Relaxed structures from a DFT study of Re on Mg's site in MgZn7Se8 (F-43m)

They can include metastable forms and reference structures, such as a clean host or a free molecule. Learned potentials proposed many of the starting structures, and made any amorphous part.

A periodic cell (Mg3ReSe32Zn28, charge +3, atomic moments summing to 1.7 μB), relaxed in r2SCAN:
64
Lattice="0 11.4043 0 -11.4043 0 0 0 0 11.4043" pbc="T T T"
Zn -2.918 2.913 0.105
Zn -8.488 8.485 0.105
Se -1.341 10.062 1.341
Se -10.03 1.372 1.377
Se -4.299 1.425 1.422
Se -1.424 4.296 1.423
Se -9.976 7.103 1.422
Se -7.104 9.978 1.423
Se -7.176 4.226 1.45
Se -4.218 7.182 1.459
Zn -2.923 0.111 2.922
Zn -5.716 2.87 2.869
Zn -0.105 2.914 2.917
Zn -8.532 5.685 2.868
Zn -2.873 5.705 2.872
Zn -11.293 8.478 2.919
Zn -5.695 8.529 2.871
Zn -8.486 11.298 2.916
Se -7.177 1.458 4.223
Se -9.944 4.224 4.222
Se -1.46 7.182 4.218
Se -4.218 9.942 4.218
Se -1.424 1.426 4.297
Se -4.276 4.276 4.275
Se -7.123 7.123 4.276
Se -9.974 9.976 4.293
Zn -11.397 0 5.706
Zn -8.53 2.871 5.694
Zn -2.87 2.87 5.715
Zn -5.697 5.7 5.696
Mg 0 5.706 5.696
Zn -8.531 8.531 5.713
Zn -2.872 8.529 5.694
Mg -5.697 11.4 5.696
Se -9.97 1.431 7.104
Se -7.118 4.284 7.116
Se -4.277 7.123 7.122
Se -1.423 9.978 7.103
Se -4.223 1.458 7.176
Se -1.451 4.225 7.176
Se -9.943 7.179 7.177
Se -7.178 9.95 7.177
Zn -8.492 0.099 8.49
Zn -11.304 2.91 8.488
Zn -5.696 2.871 8.529
Zn -8.53 5.705 8.529
Zn -2.869 5.686 8.531
Zn -5.714 8.531 8.53
Zn -0.105 8.484 8.487
Zn -2.917 11.298 8.485
Se -4.223 4.223 9.943
Se -7.179 7.179 9.943
Se -7.107 1.432 9.969
Se -1.377 1.371 10.03
Se -9.969 4.292 9.968
Se -1.423 7.104 9.975
Se -10.031 10.026 10.03
Se -4.294 9.976 9.974
Zn -8.489 2.911 11.303
Zn -2.92 8.479 11.293
Re -11.385 0.017 11.386
Zn -5.709 0 11.395
Zn -11.397 5.688 11.396
Mg -5.696 5.706 11.403

A periodic cell (Mg3ReSe32Zn28, charge +1), relaxed in r2SCAN:
64
Lattice="0 11.4043 0 -11.4043 0 0 0 0 11.4043" pbc="T T T"
Zn -5.693 0.006 0.01
Zn -2.855 2.863 0.037
Zn -11.39 5.704 0.012
Mg -5.694 5.71 0.008
Zn -8.54 8.548 0.036
Se -10.004 1.4 1.394
Se -4.273 1.435 1.433
Se -1.421 4.289 1.429
Se -9.967 7.129 1.434
Se -7.113 9.981 1.427
Se -1.38 10.024 1.385
Se -7.168 4.233 1.456
Se -4.218 7.184 1.457
Zn -2.851 0.037 2.863
Zn -5.7 2.864 2.866
Zn -0.036 2.86 2.865
Zn -8.54 5.696 2.865
Zn -2.85 5.719 2.864
Zn -5.686 8.55 2.864
Zn -11.366 8.556 2.86
Zn -8.541 11.37 2.861
Se -7.17 1.459 4.23
Se -9.945 4.231 4.231
Se -1.448 7.188 4.229
Se -4.216 9.952 4.23
Se -1.42 1.429 4.289
Se -4.265 4.285 4.28
Se -7.117 7.133 4.28
Se -9.969 9.981 4.287
Zn -11.389 0.006 5.712
Mg -5.694 0.001 5.698
Zn -8.538 2.863 5.703
Zn -2.85 2.863 5.719
Mg -11.4 5.71 5.699
Zn -5.689 5.709 5.707
Zn -8.537 8.551 5.717
Zn -2.846 8.553 5.705
Se -9.966 1.437 7.126
Se -7.115 4.286 7.127
Se -4.263 7.134 7.131
Se -1.415 9.986 7.125
Se -4.225 1.458 7.175
Se -1.446 4.239 7.176
Se -9.942 7.177 7.176
Se -7.162 9.953 7.178
Zn -8.535 0.036 8.547
Zn -11.368 2.867 8.547
Zn -0.033 8.542 8.548
Zn -2.854 11.372 8.548
Zn -5.689 2.862 8.55
Zn -8.536 5.711 8.551
Zn -2.85 5.699 8.555
Zn -5.693 8.55 8.555
Se -7.11 1.431 9.977
Se -1.388 1.4 10.01
Se -4.225 4.236 9.953
Se -9.968 4.29 9.977
Se -1.417 7.122 9.984
Se -7.165 7.18 9.952
Se -10.004 10.013 10.008
Se -4.273 9.984 9.982
Re -11.389 0.013 11.396
Zn -8.537 2.863 11.369
Zn -2.848 8.55 11.37

A periodic cell (Mg3ReSe32Zn28, charge -1), relaxed in r2SCAN:
64
Lattice="0 11.4043 0 -11.4043 0 0 0 0 11.4043" pbc="T T T"
Zn -8.596 2.806 0.012
Re -0.233 11.168 0.238
Se -10.068 1.336 1.291
Se -4.259 1.458 1.404
Se -1.404 4.289 1.41
Se -9.944 7.142 1.405
Se -4.254 7.147 1.445
Se -7.112 9.997 1.412
Se -7.174 4.227 1.462
Se -1.611 9.791 1.621
Zn -8.595 0.046 2.771
Zn -11.356 2.808 2.773
Zn -5.681 2.871 2.842
Zn -8.529 5.72 2.843
Zn -2.822 5.716 2.836
Zn -5.684 8.578 2.837
Zn -2.873 0.073 2.879
Zn -11.329 8.53 2.879
Se -7.155 1.458 4.21
Se -9.941 4.244 4.212
Se -1.396 1.455 4.269
Se -4.252 4.293 4.269
Se -7.106 7.148 4.27
Se -1.432 7.149 4.264
Se -9.946 10.005 4.269
Se -4.251 9.969 4.264
Zn -11.376 0.025 5.706
Mg -5.716 0.014 5.727
Zn -8.536 2.861 5.675
Zn -2.824 2.87 5.699
Mg -11.385 5.684 5.727
Zn -5.678 5.721 5.705
Zn -8.53 8.575 5.699
Zn -2.821 8.58 5.699
Se -9.949 1.452 7.116
Se -7.107 4.293 7.117
Se -4.249 7.151 7.127
Se -1.401 10.002 7.122
Se -4.205 1.462 7.167
Se -1.447 4.233 7.184
Se -9.938 7.197 7.168
Se -7.169 9.953 7.184
Zn -2.823 5.719 8.55
Zn -5.682 8.577 8.549
Zn -2.765 0.05 8.6
Zn -0.001 2.807 8.601
Zn -5.671 2.862 8.555
Zn -8.536 5.731 8.555
Zn -11.354 8.636 8.599
Zn -8.595 11.401 8.601
Se -7.109 1.449 9.962
Se -4.204 4.247 9.952
Se -9.951 4.292 9.96
Se -1.392 7.145 9.96
Se -7.154 7.199 9.953
Se -4.256 10.01 9.959
Se -1.281 1.337 10.071
Se -10.065 10.118 10.069
Zn -2.874 8.528 11.342
Zn -5.695 0.024 11.39
Zn -2.764 2.808 11.358
Zn -11.376 5.704 11.389
Mg -5.719 5.681 11.401
Zn -8.595 8.637 11.36

A periodic cell (Mg3ReSe32Zn28, charge -1, atomic moments summing to 1.5 μB), relaxed in r2SCAN:
64
Lattice="0 11.4043 0 -11.4043 0 0 0 0 11.4043" pbc="T T T"
Zn -8.59 2.816 0.002
Mg -5.705 5.692 0.022
Zn -2.831 8.568 0.031
Se -10.043 1.371 1.318
Se -4.268 1.438 1.424
Se -1.426 4.293 1.425
Se -9.967 7.127 1.428
Se -7.114 9.982 1.422
Se -1.432 9.967 1.448
Se -7.179 4.223 1.464
Se -4.243 7.164 1.474
Zn -8.605 0.028 2.779
Zn -11.381 2.803 2.783
Zn -0.021 8.558 2.825
Zn -2.841 11.382 2.822
Zn -5.719 2.828 2.855
Zn -8.572 5.68 2.86
Zn -2.837 5.713 2.868
Zn -5.696 8.573 2.866
Se -7.188 1.44 4.233
Se -9.963 4.214 4.237
Se -1.418 1.421 4.252
Se -4.276 4.269 4.264
Se -7.13 7.125 4.264
Se -1.455 7.168 4.266
Se -9.98 9.985 4.25
Se -4.236 9.95 4.261
Zn -11.398 0.004 5.693
Mg -5.706 0.003 5.701
Zn -8.581 2.821 5.71
Zn -2.835 2.841 5.68
Zn -5.703 5.695 5.693
Mg 0 5.692 5.703
Zn -8.556 8.569 5.679
Zn -2.831 8.576 5.729
Se -7.133 4.266 7.107
Se -4.27 7.132 7.116
Se -9.943 7.171 7.147
Se -9.985 1.416 7.153
Se -4.228 1.457 7.155
Se -1.468 4.247 7.154
Se -7.148 9.935 7.15
Se -1.405 9.999 7.154
Zn -5.702 2.844 8.54
Zn -8.551 5.705 8.538
Zn -2.807 0.054 8.601
Zn -0.025 2.844 8.583
Zn -2.84 5.72 8.553
Zn -11.356 8.583 8.591
Zn -5.679 8.563 8.553
Zn -8.554 11.376 8.58
Se -4.258 4.265 9.928
Se -7.13 7.143 9.931
Se -7.118 1.429 9.97
Se -1.404 1.473 10.026
Se -9.97 4.289 9.966
Se -1.416 7.146 9.978
Se -9.917 9.971 10.008
Se -4.252 9.987 9.978
Zn -5.687 0.007 11.403
Zn -2.851 2.871 11.385
Zn -11.397 5.708 11.401
Zn -8.531 8.536 11.396
Re -0.037 11.341 11.358

A periodic cell (Mg3ReSe32Zn28, charge +5), relaxed in r2SCAN:
64
Lattice="0 11.4043 0 -11.4043 0 0 0 0 11.4043" pbc="T T T"
Zn -2.985 2.971 0.155
Zn -8.433 8.419 0.161
Se -10.069 1.343 1.333
Se -1.304 10.106 1.297
Se -4.317 1.422 1.414
Se -1.424 4.296 1.417
Se -9.991 7.09 1.413
Se -7.111 9.99 1.414
Se -7.186 4.221 1.464
Se -4.232 7.177 1.47
Zn -5.722 2.876 2.883
Zn -8.534 5.684 2.882
Zn -2.883 5.696 2.881
Zn -5.714 8.526 2.878
Zn -3.03 0.194 3.015
Zn -0.163 2.976 2.983
Zn -11.211 8.382 3.019
Zn -8.434 11.245 2.983
Se -7.184 1.462 4.222
Se -9.943 4.223 4.225
Se -1.473 7.177 4.227
Se -4.231 9.934 4.227
Se -1.426 1.422 4.305
Se -4.286 4.281 4.279
Se -7.137 7.13 4.274
Se -9.991 9.99 4.311
Mg -5.712 0.002 5.708
Zn -0.006 0.011 5.722
Zn -8.524 2.881 5.699
Zn -2.887 2.88 5.714
Zn -5.717 5.706 5.697
Mg -0.001 5.694 5.709
Zn -8.535 8.521 5.719
Zn -2.882 8.523 5.708
Se -9.978 1.434 7.095
Se -7.122 4.286 7.118
Se -4.286 7.125 7.122
Se -1.424 9.989 7.108
Se -4.225 1.464 7.178
Se -1.468 4.221 7.182
Se -9.943 7.179 7.181
Se -7.187 9.94 7.182
Zn -8.432 0.163 8.424
Zn -11.252 2.973 8.431
Zn -0.163 8.421 8.428
Zn -2.985 11.25 8.432
Zn -5.698 2.883 8.521
Zn -8.524 5.705 8.523
Zn -2.887 5.69 8.523
Zn -5.722 8.521 8.527
Se -4.224 4.225 9.939
Se -7.184 7.182 9.941
Se -7.102 1.437 9.968
Se -9.977 4.307 9.97
Se -1.426 7.098 9.981
Se -4.316 9.989 9.98
Se -1.337 1.34 10.064
Se -10.069 10.072 10.063
Zn -8.432 2.978 11.243
Zn -3.029 8.387 11.21
Re -11.391 0.017 11.387
Zn -5.73 0.01 11.391
Mg -5.712 5.695 11.4
Zn -0.007 5.68 11.391

A periodic cell (Mg3ReSe32Zn28, atomic moments summing to 0.8 μB), relaxed in r2SCAN:
64
Lattice="0 11.4043 0 -11.4043 0 0 0 0 11.4043" pbc="T T T"
Zn -5.69 0.011 0.006
Zn -11.387 5.708 0.005
Re -0.078 11.325 0.077
Se -10.004 1.398 1.33
Se -4.257 1.433 1.425
Se -1.412 4.278 1.417
Se -9.968 7.145 1.425
Se -7.123 9.989 1.419
Se -7.163 4.237 1.457
Se -4.25 7.149 1.471
Se -1.493 9.911 1.5
Zn -8.582 0.013 2.81
Zn -11.39 2.821 2.811
Zn -5.687 2.861 2.848
Zn -8.539 5.712 2.846
Zn -2.87 0.018 2.885
Zn -2.835 5.694 2.855
Zn -11.385 8.533 2.883
Zn -5.703 8.564 2.855
Se -7.165 1.458 4.215
Se -9.944 4.237 4.215
Se -1.409 1.431 4.271
Se -4.263 4.279 4.281
Se -7.119 7.135 4.281
Se -1.458 7.154 4.261
Se -4.247 9.943 4.263
Se -9.969 9.991 4.271
Zn -11.386 0.013 5.71
Mg -5.705 0.013 5.709
Zn -8.539 2.862 5.681
Zn -2.829 2.86 5.707
Mg -11.388 5.697 5.71
Zn -5.687 5.71 5.712
Zn -8.539 8.57 5.706
Zn -2.838 8.561 5.723
Se -9.956 1.446 7.119
Se -7.117 4.286 7.124
Se -4.263 7.137 7.141
Se -1.409 9.994 7.132
Se -4.214 1.46 7.171
Se -1.446 4.244 7.174
Se -9.942 7.19 7.171
Se -7.157 9.954 7.174
Zn -8.545 0.027 8.56
Zn -2.81 0.015 8.583
Zn -11.376 2.855 8.56
Zn -5.677 2.864 8.551
Zn -8.538 5.727 8.552
Zn -2.828 5.714 8.562
Zn -11.387 8.594 8.583
Zn -5.686 8.571 8.562
Se -7.102 1.44 9.97
Se -1.33 1.401 10.005
Se -4.212 4.24 9.953
Se -9.959 4.297 9.97
Se -1.406 7.144 9.983
Se -7.163 7.192 9.953
Se -4.257 9.993 9.983
Se -10.001 10.074 10.005
Zn -8.548 2.85 11.38
Zn -2.809 2.821 11.394
Mg -5.706 5.697 11.4
Zn -2.874 8.525 11.392
Zn -8.582 8.595 11.395

A periodic cell (Mg3ReSe32Zn28, atomic moments summing to 2.4 μB), relaxed in r2SCAN:
64
Lattice="0 11.4043 0 -11.4043 0 0 0 0 11.4043" pbc="T T T"
Zn -5.688 0.009 0.009
Re -0.019 0.021 0.025
Zn -8.545 2.811 0.014
Zn -11.389 5.714 0.004
Zn -2.845 8.589 0.019
Se -4.265 1.441 1.428
Se -1.395 4.245 1.405
Se -9.984 7.173 1.419
Se -7.102 9.977 1.433
Se -9.901 1.359 1.457
Se -7.167 4.254 1.452
Se -4.219 7.148 1.455
Se -1.474 10.007 1.488
Zn -11.368 2.806 2.831
Zn -5.694 2.877 2.84
Zn -8.557 5.73 2.83
Zn -2.824 5.672 2.835
Zn -5.681 8.528 2.847
Zn -2.886 0.032 2.902
Zn -0.004 8.591 2.862
Zn -8.502 11.368 2.906
Se -7.135 1.48 4.25
Se -9.942 4.255 4.217
Se -1.446 7.149 4.229
Se -1.411 1.437 4.282
Se -4.261 4.286 4.275
Se -7.123 7.128 4.278
Se -4.246 9.93 4.258
Se -9.963 9.974 4.3
Zn -11.389 0.011 5.711
Zn -8.541 2.882 5.685
Zn -2.826 2.874 5.709
Mg -11.391 5.707 5.708
Zn -5.686 5.711 5.71
Zn -8.554 8.529 5.729
Zn -2.831 8.53 5.695
Mg -5.7 11.401 5.706
Se -9.956 1.451 7.107
Se -4.245 1.479 7.142
Se -7.122 4.296 7.133
Se -4.264 7.135 7.139
Se -1.421 9.98 7.113
Se -1.44 4.253 7.18
Se -9.953 7.17 7.2
Se -7.155 9.939 7.165
Zn -8.511 0.053 8.52
Zn -2.902 11.367 8.508
Zn 0 2.812 8.563
Zn -5.678 2.878 8.554
Zn -8.573 5.681 8.581
Zn -2.822 5.729 8.567
Zn -5.719 8.532 8.571
Zn -11.385 8.619 8.587
Se -1.453 1.359 9.906
Se -7.093 1.444 9.972
Se -9.984 4.243 9.998
Se -4.211 4.255 9.951
Se -7.196 7.172 9.964
Se -1.405 7.168 9.995
Se -4.286 9.972 9.978
Se -9.957 10.101 9.962
Zn -2.82 2.808 11.377
Mg -5.701 5.709 11.399
Zn -8.585 8.625 11.397

A periodic cell (Mg3ReSe32Zn28, atomic moments summing to 4.1 μB), relaxed in r2SCAN:
64
Lattice="0 11.4043 0 -11.4043 0 0 0 0 11.4043" pbc="T T T"
Zn -5.692 0.005 0.004
Re -0.005 0.014 0.003
Zn -2.848 2.86 0.013
Zn -11.391 5.708 0.005
Zn -8.545 8.56 0.017
Se -4.266 1.433 1.428
Se -1.413 4.28 1.424
Se -9.967 7.135 1.43
Se -7.114 9.981 1.431
Se -9.923 1.476 1.472
Se -7.147 4.252 1.461
Se -4.237 7.154 1.463
Se -1.468 9.934 1.47
Zn -2.847 0.013 2.862
Zn -11.402 2.861 2.862
Zn -5.69 2.86 2.857
Zn -8.537 5.707 2.858
Zn -2.839 5.699 2.858
Zn -5.686 8.549 2.861
Zn -11.39 8.553 2.86
Zn -8.539 11.395 2.862
Se -7.152 1.468 4.245
Se -9.933 4.253 4.248
Se -1.454 7.164 4.245
Se -4.234 9.947 4.249
Se -1.416 1.434 4.278
Se -4.263 4.28 4.28
Se -7.118 7.136 4.282
Se -9.966 9.979 4.28
Zn -11.392 0.006 5.704
Mg -5.698 0.002 5.698
Zn -8.54 2.861 5.709
Zn -2.84 2.858 5.714
Mg -11.399 5.709 5.7
Zn -5.69 5.706 5.707
Zn -8.545 8.552 5.72
Zn -2.844 8.551 5.708
Se -9.967 1.435 7.128
Se -7.116 4.285 7.132
Se -4.268 7.135 7.132
Se -1.417 9.985 7.124
Se -4.242 1.462 7.156
Se -1.45 4.256 7.159
Se -9.944 7.162 7.166
Se -7.15 9.952 7.162
Zn -11.389 2.861 8.549
Zn -2.856 11.391 8.544
Zn -8.541 0.017 8.555
Zn -5.686 2.86 8.557
Zn -8.544 5.709 8.559
Zn -2.839 5.711 8.556
Zn -5.7 8.555 8.556
Zn -0.007 8.559 8.557
Se -1.472 1.478 9.923
Se -4.234 4.256 9.946
Se -7.156 7.168 9.948
Se -9.928 9.944 9.936
Se -7.116 1.435 9.978
Se -9.969 4.28 9.978
Se -1.415 7.134 9.982
Se -4.27 9.981 9.978
Zn -8.539 2.861 11.401
Mg -5.698 5.708 11.402
Zn -2.855 8.545 11.399

A periodic cell (Mg3ReSe32Zn28, charge +2, atomic moments summing to 0.9 μB), relaxed in r2SCAN:
64
Lattice="0 11.4043 0 -11.4043 0 0 0 0 11.4043" pbc="T T T"
Mg -5.695 5.705 -0.001
Zn -2.887 2.881 0.068
Zn -8.524 8.516 0.067
Se -10.006 1.378 1.379
Se -4.293 1.423 1.422
Se -7.172 4.224 1.448
Se -1.424 4.287 1.424
Se -9.979 7.109 1.421
Se -7.113 9.972 1.427
Se -1.379 10.045 1.358
Se -4.217 7.182 1.452
Zn -2.88 0.069 2.879
Zn -5.715 2.857 2.865
Zn -0.077 2.884 2.89
Zn -8.542 5.682 2.858
Zn -2.868 5.704 2.863
Zn -11.327 8.514 2.885
Zn -5.694 8.53 2.866
Zn -8.524 11.334 2.882
Se -7.175 1.446 4.224
Se -9.946 4.218 4.222
Se -1.456 7.183 4.214
Se -4.217 9.945 4.215
Se -1.423 1.422 4.291
Se -4.272 4.269 4.273
Se -7.126 7.117 4.274
Se -9.974 9.972 4.287
Zn -8.539 2.851 5.693
Zn -2.867 2.854 5.716
Zn -5.701 5.687 5.696
Mg 0 5.704 5.697
Zn -8.536 8.533 5.71
Zn -2.866 8.534 5.692
Zn -11.402 11.392 5.704
Mg -5.695 11.393 5.695
Se -9.976 1.423 7.111
Se -7.126 4.273 7.119
Se -4.275 7.117 7.12
Se -1.425 9.972 7.112
Se -4.227 1.446 7.176
Se -1.452 4.221 7.176
Se -9.945 7.178 7.181
Se -7.175 9.948 7.175
Zn -8.523 0.058 8.52
Zn -11.336 2.881 8.516
Zn -5.701 2.853 8.536
Zn -8.538 5.696 8.539
Zn -2.864 5.683 8.542
Zn -5.711 8.53 8.534
Zn -0.075 8.512 8.518
Zn -2.883 11.331 8.52
Se -4.229 4.219 9.945
Se -7.178 7.175 9.947
Se -7.114 1.423 9.974
Se -1.404 1.373 10.024
Se -9.973 4.282 9.972
Se -1.423 7.108 9.976
Se -10.006 10.026 10.021
Se -4.289 9.97 9.97
Zn -8.52 2.88 11.34
Zn -2.878 8.52 11.332
Re -11.39 0.013 11.389
Zn -11.401 5.686 11.399
Zn -5.706 11.39 11.398

A periodic cell (Mg3ReSe32Zn28, charge +2, atomic moments summing to 2.6 μB), relaxed in r2SCAN:
64
Lattice="0 11.4043 0 -11.4043 0 0 0 0 11.4043" pbc="T T T"
Re -0.046 11.355 0.042
Zn -2.876 2.866 0.061
Zn -8.533 8.527 0.062
Se -10.005 1.395 1.331
Se -4.283 1.413 1.419
Se -7.172 4.228 1.438
Se -1.419 4.282 1.417
Se -9.983 7.116 1.42
Se -7.115 9.979 1.418
Se -4.244 7.155 1.467
Se -1.452 9.952 1.462
Zn -5.71 2.861 2.841
Zn -8.537 5.685 2.844
Zn -2.921 0.05 2.92
Zn -0.066 2.869 2.878
Zn -2.868 5.684 2.864
Zn -11.351 8.48 2.912
Zn -5.713 8.529 2.866
Zn -8.528 11.332 2.878
Se -7.177 1.455 4.207
Se -9.945 4.222 4.208
Se -1.471 7.15 4.245
Se -4.253 9.929 4.249
Se -1.424 1.415 4.284
Se -4.278 4.26 4.273
Se -7.132 7.113 4.276
Se -9.979 9.968 4.279
Mg -5.705 0.007 5.704
Zn -8.534 2.864 5.679
Zn -2.849 2.864 5.709
Mg -11.392 5.699 5.702
Zn -5.701 5.687 5.696
Zn -8.532 8.541 5.707
Zn -2.871 8.529 5.709
Zn -11.391 11.4 5.703
Se -9.963 1.437 7.097
Se -7.121 4.275 7.12
Se -4.28 7.113 7.129
Se -1.421 9.979 7.111
Se -4.209 1.455 7.178
Se -1.441 4.229 7.17
Se -9.945 7.19 7.18
Se -7.172 9.953 7.171
Zn -8.51 0.081 8.508
Zn -11.319 2.89 8.508
Zn -5.681 2.865 8.534
Zn -8.532 5.715 8.532
Zn -2.849 5.686 8.534
Zn -5.708 8.543 8.532
Zn -0.066 8.525 8.528
Zn -2.877 11.333 8.526
Se -4.21 4.221 9.945
Se -7.18 7.191 9.945
Se -7.1 1.437 9.963
Se -1.325 1.399 9.995
Se -9.961 4.298 9.961
Se -1.423 7.117 9.98
Se -4.279 9.97 9.979
Se -10 10.078 9.996
Zn -8.514 2.887 11.322
Zn -2.907 8.487 11.35
Zn -11.396 5.688 11.393
Mg -5.701 5.7 11.391
Zn -5.707 11.4 11.389

A periodic cell (Mg3ReSe32Zn28, charge +4, atomic moments summing to 0.9 μB), relaxed in r2SCAN:
64
Lattice="0 11.4043 0 -11.4043 0 0 0 0 11.4043" pbc="T T T"
Zn -2.951 2.932 0.121
Zn -8.46 8.458 0.119
Se -1.296 10.052 1.314
Se -10.067 1.373 1.351
Se -4.308 1.413 1.417
Se -1.419 4.287 1.417
Se -9.98 7.101 1.412
Se -7.106 9.98 1.416
Se -7.18 4.223 1.458
Se -4.221 7.181 1.464
Zn -5.717 2.865 2.87
Zn -0.117 2.932 2.944
Zn -8.532 5.686 2.873
Zn -2.877 5.7 2.876
Zn -5.712 8.531 2.87
Zn -8.454 11.276 2.944
Zn -2.969 0.146 2.964
Zn -11.264 8.449 2.953
Se -7.182 1.461 4.221
Se -9.942 4.224 4.222
Se -1.46 7.181 4.219
Se -4.22 9.932 4.218
Se -1.417 1.414 4.301
Se -4.275 4.267 4.271
Se -7.124 7.122 4.276
Se -9.972 9.979 4.295
Zn -8.531 2.873 5.698
Zn -2.873 2.868 5.713
Zn -5.696 5.691 5.692
Mg 0.001 5.701 5.699
Zn -8.534 8.523 5.711
Zn -2.875 8.526 5.705
Zn -11.392 11.393 5.711
Mg -5.709 11.399 5.705
Se -9.969 1.423 7.1
Se -7.117 4.279 7.117
Se -4.281 7.121 7.122
Se -1.42 9.98 7.106
Se -4.221 1.461 7.178
Se -1.455 4.224 7.176
Se -9.942 7.171 7.177
Se -7.185 9.933 7.182
Zn -8.464 0.117 8.467
Zn -11.291 2.925 8.46
Zn -5.698 2.873 8.529
Zn -8.531 5.695 8.528
Zn -2.874 5.687 8.528
Zn -5.713 8.524 8.534
Zn -0.116 8.458 8.461
Zn -2.952 11.274 8.455
Se -4.218 4.223 9.939
Se -7.182 7.173 9.94
Se -7.099 1.428 9.966
Se -1.326 1.373 10.048
Se -9.971 4.281 9.973
Se -1.415 7.103 9.979
Se -10.066 10.011 10.047
Se -4.299 9.975 9.974
Zn -8.459 2.923 11.289
Zn -2.96 8.446 11.264
Re -11.384 0.009 11.384
Zn -11.397 5.678 11.392
Mg -5.703 5.699 11.4
Zn -5.715 11.396 11.388

A periodic cell (Mg7ReSe64Zn56, charge +3, atomic moments summing to 1.7 μB), relaxed in r2SCAN with forces of up to 0.13 eV/Å left:
128
Lattice="-11.4043 0 11.4043 0 11.4043 11.4043 -11.4043 11.4043 0" pbc="T T T"
Zn -2.933 2.931 0.119
Zn -8.478 8.476 0.115
Zn -2.933 0.116 2.932
Zn -5.731 2.874 2.875
Zn -0.118 2.931 2.932
Zn -8.531 5.675 2.874
Zn -2.875 5.731 2.875
Zn -11.29 8.475 2.93
Zn -5.676 8.531 2.874
Zn -8.477 11.289 2.93
Se -4.277 4.274 4.277
Se -7.129 7.126 4.277
Se -9.982 9.979 4.309
Se -12.827 12.824 4.309
Zn -8.531 2.875 5.675
Zn -2.875 2.874 5.73
Zn -5.703 5.703 5.703
Zn -8.532 8.531 5.73
Zn -2.875 8.531 5.675
Zn -14.248 8.561 5.723
Zn -8.561 14.248 5.724
Zn -11.404 11.403 5.759
Se -7.128 4.275 7.129
Se -4.277 7.126 7.129
Se -12.834 9.975 7.14
Se -9.977 12.831 7.141
Se -9.957 7.158 7.159
Se -7.16 9.954 7.16
Se -15.65 12.851 7.16
Se -12.854 15.647 7.161
Zn -8.475 0.114 8.475
Zn -11.289 2.931 8.474
Zn -5.675 2.874 8.531
Zn -8.531 5.731 8.531
Zn -2.875 5.675 8.531
Zn -5.731 8.531 8.531
Zn -0.115 8.476 8.477
Zn -2.931 11.288 8.476
Zn -14.251 5.724 8.561
Zn -17.089 8.56 8.563
Zn -11.397 8.56 8.56
Zn -14.251 11.414 8.562
Zn -8.562 11.395 8.56
Zn -11.416 14.248 8.563
Zn -5.725 14.248 8.56
Zn -8.563 17.088 8.563
Se -9.947 9.944 9.948
Se -9.983 4.306 9.983
Se -12.835 7.138 9.977
Se -7.159 7.157 9.958
Se -15.672 9.974 9.978
Se -4.309 9.98 9.982
Se -18.502 12.825 9.984
Se -7.141 12.831 9.977
Se -12.862 12.859 9.95
Se -15.649 15.647 9.957
Se -9.978 15.668 9.978
Se -12.828 18.499 9.983
Zn -8.474 2.931 11.289
Zn -2.931 8.475 11.29
Zn -11.406 5.759 11.405
Zn -14.252 8.561 11.415
Zn -8.561 8.559 11.397
Zn -17.054 11.404 11.407
Mg -11.405 11.401 11.405
Zn -5.76 11.404 11.404
Zn -14.25 14.248 11.397
Zn -8.563 14.249 11.415
Mg -17.107 17.103 11.415
Zn -11.406 17.053 11.406
Re -11.405 22.79 11.409
Se -12.827 4.305 12.828
Se -9.977 7.138 12.835
Se -18.503 9.979 12.829
Se -7.14 9.975 12.834
Se -21.447 12.77 12.766
Se -15.671 12.832 12.835
Se -4.309 12.824 12.827
Se -12.834 15.669 12.835
Se -9.982 18.499 12.829
Se -12.779 21.437 12.777
Se -15.651 7.157 12.854
Se -12.863 9.946 12.863
Se -9.95 12.859 12.863
Se -18.586 15.627 12.877
Se -7.161 15.647 12.854
Se -15.629 18.584 12.874
Zn -5.724 8.561 14.248
Zn -14.251 11.395 14.25
Zn -11.398 14.249 14.249
Zn -14.249 17.089 14.249
Zn -8.562 5.724 14.251
Zn -11.416 8.561 14.251
Zn -8.563 11.414 14.25
Zn -17.089 14.248 14.252
Se -18.588 12.871 15.629
Se -21.339 15.625 15.629
Se -9.957 15.647 15.649
Se -12.873 18.584 15.63
Se -15.629 21.337 15.63
Se -12.853 7.157 15.652
Se -15.65 9.954 15.651
Se -9.978 9.974 15.672
Se -12.836 12.832 15.671
Se -7.16 12.851 15.651
Se -15.684 15.682 15.683
Se -18.533 18.531 15.683
Zn -8.564 8.56 17.088
Mg -17.107 11.414 17.108
Zn -11.408 11.405 17.053
Zn -14.252 14.249 17.088
Mg -22.8 17.103 17.108
Zn -17.109 17.109 17.108
Mg -11.415 17.103 17.108
Mg -17.107 22.797 17.108
Se -12.829 9.979 18.504
Se -9.983 12.825 18.502
Se -18.533 15.682 18.533
Se -15.683 18.531 18.532
Se -15.629 12.872 18.588
Se -12.877 15.626 18.587
Se -21.342 18.582 18.586
Se -18.585 21.336 18.585
Se -15.629 15.625 21.339
Se -18.586 18.582 21.342
Se -21.434 21.436 21.434
Se -12.764 12.766 21.452
Mg -17.107 17.103 22.8
